Computed values

crystal & case & functional & d(Sc–Cl) for the bond broken by the reaction [angstrom] & MBO of the Sc–Cl bond that breaks in the reaction & d(Zn–C) for the bond broken by the reaction [angstrom] & MBO of the Zn–C bond that breaks in the reaction & Sc-C bond distance (bond that forms during the reaction) [angstrom] & Mayer bond order of the Sc–C bond formed in the reaction \\
\hline
reactant complex (RC) for the ligand-exchange reaction Sc(C$_2$H$_5$)Cl$_2$ + Zn(C$_2$H$_5$)$_2$ → Sc(C$_2$H$_5$)$_2$Cl + Zn(C$_2$H$_5$)Cl in the gas phase & calculated as a singlet & ωB97X-D3(BJ) & 2.36 & 0.94 & 2.26 & 0.40 & 2.20 & 0.69 \\